Calculated properties

SnSiO₄ [I4₁md, no. 109] | DFT (LDA) | density 5.945 g/cm³ | mean distance to the nearest neighbour 1.803 Å | lattice constant a 6.322 Å | lattice constant c 5.893 Å | mean distance from the Sn site to its 6 nearest neighbours 2.020 Å
sudburyite (palladium antimonide) | DFT-PBE | density 8.969 g/cm³ | mean distance to the nearest neighbour 2.782 Å | lattice constant a 4.140 Å | lattice constant c 5.693 Å | mean distance from the Pd site to its 8 nearest neighbours 2.798 Å [experimental value: density = 9.41 g/cm³ (sudburyite, X-ray density), a = 4.078, c = 5.591 Å (NiAs type)]
K₂Li₈NbSbO₁₀ [P1, no. 1] | DFT-PBEsol | density 3.550 g/cm³ | mean distance to the nearest neighbour 1.990 Å | lattice constant a 5.792 Å | lattice constant b 5.895 Å | lattice constant c 8.109 Å | mean distance from the Sb site to its 5 nearest neighbours 1.989 Å
MnNbGa₂ [Pmn2₁, no. 31] | DFT-PBEsol (remark: not the ground state) | density 8.210 g/cm³ | mean distance to the nearest neighbour 2.617 Å | lattice constant a 4.223 Å | lattice constant b 5.168 Å | lattice constant c 5.326 Å | mean distance from the Ga site to its first shell of neighbours 2.811 Å
Ti₃TaO₈ [P2/m, no. 10] | DFT-PBE | density 5.627 g/cm³ | mean distance to the nearest neighbour 1.965 Å | lattice constant a 4.701 Å | lattice constant b 3.011 Å | lattice constant c 9.435 Å | β of the conventional cell 90.83 °
Ga₂NP [P6̄m2, no. 187] | rev-vdW-DF2 | density 3.778 g/cm³ | mean distance to the nearest neighbour 2.095 Å | lattice constant a 3.629 Å | lattice constant c 7.108 Å | mean distance from the Ga site to its 3 nearest neighbours 2.095 Å
Ti2S3Se [P3m1] | rev-vdW-DF2 | density 3.756 g/cm³ | mean distance to the nearest neighbour 2.441 Å | lattice constant a 3.418 Å | lattice constant c 11.83 Å | mean distance from the Ti site to its 6 nearest neighbours 2.455 Å
Mn₃Ni₃SbP₂ [P6̄, no. 174] | DFT-PBE | density 7.598 g/cm³ | mean distance to the nearest neighbour 2.352 Å | lattice constant a 6.124 Å | lattice constant c 3.530 Å | mean distance from the Sb site to its 3 nearest neighbours 2.433 Å
CoPt₃Si₈ [Pmmm, no. 47] | DFT-PBEsol | density 8.024 g/cm³ | mean distance to the nearest neighbour 2.378 Å | lattice constant a 3.937 Å | lattice constant b 5.740 Å | lattice constant c 7.957 Å | mean distance from the Pt site to its 8 nearest neighbours 2.486 Å
HfRuB [P6̄2m, no. 189] | DFT-PBEsol | density 12.66 g/cm³ | mean distance to the nearest neighbour 2.386 Å | lattice constant a 6.463 Å | lattice constant c 3.157 Å | mean distance from the Ru site to its 12 nearest neighbours 2.633 Å
ScAlN₂ [P6̄m2, no. 187] | DFT-PBE | density 3.479 g/cm³ | mean distance to the nearest neighbour 2.047 Å | lattice constant a 3.545 Å | lattice constant c 4.384 Å | mean distance from the Sc site to its 3 nearest neighbours 2.047 Å
rock-salt titanium mononitride [Fm3̄m, no. 225], +1.5% uniaxial strain along [110] | DFT-PBEsol | density 5.479 g/cm³ | mean distance to the nearest neighbour 2.099 Å | shortest distance from N to its first shell of neighbours 2.099 Å | longest distance from N to its first shell of neighbours 2.114 Å | mean transverse strain -0.347 % [experimental value: unstrained TiN (Fm-3m): density = 5.43 g/cm³ (theoretical (fully dense) value)]
HfSnSe₄ [Imma, no. 74] | DFT-PBEsol | density 6.600 g/cm³ | mean distance to the nearest neighbour 2.674 Å | lattice constant a 7.389 Å | lattice constant b 7.641 Å | lattice constant c 10.93 Å | mean distance from the Se site to its 3 nearest neighbours 2.699 Å
MoMn [Cmmm, no. 65] | DFT-PBEsol | density 9.486 g/cm³ | mean distance to the nearest neighbour 2.546 Å | lattice constant a 3.068 Å | lattice constant b 4.237 Å | lattice constant c 4.064 Å | mean distance from the Mo site to its 14 nearest neighbours 2.752 Å
YGaN₂ [P3m1, no. 156] | DFT-PBE | density 5.117 g/cm³ | mean distance to the nearest neighbour 2.044 Å | lattice constant a 3.561 Å | lattice constant c 5.517 Å | mean distance from the Y site to its 4 nearest neighbours 2.216 Å
Fe₃Cu₃Sb₂ [P4̄m2, no. 115] | DFT-PBEsol | density 9.163 g/cm³ | mean distance to the nearest neighbour 2.640 Å | lattice constant a 3.799 Å | lattice constant c 7.554 Å | mean distance from the Fe site to its 12 nearest neighbours 2.677 Å